Calculated properties

HSE06 predicts that Al on Ga's site with added H near the interface of amorphous SiO2 on amorphous InGaZnO4 (model 2) (4.1 Å into the amorphous InGaZnO4 from interface 1) (remark: one site in one model; not checked against measurements) has a binding energy (positive if bound) relative to a free H atom (Fermi level at the VBM of amorphous InGaZnO4) of 5.39 eV, a binding energy (positive if bound) relative to a free H atom (Fermi level at mid-gap of amorphous InGaZnO4) of 4.08 eV and a binding energy (positive if bound) relative to a free H atom (Fermi level at the CBM of amorphous InGaZnO4) of 2.76 eV.